With PBE, we obtain for V3Mo2B in P4132 a theoretical gap between occupied and unoccupied bands at the sampled k-points (may overestimate the band gap, reported as 0 below 0.1 eV) of 0.00 eV.
With r²SCAN, we obtain for murashkoite (iron(III) phosphide) (shear strain of +4.5% between the [100] and [001] directions) a net magnetic moment μ of 0.00 Bohr magnetons per atom.